First-principles data

PBEsol run on TiIn [Imma] finished: mean nearest-neighbour (NN) distance of indium for a coordination number of 12 = 3.054 Å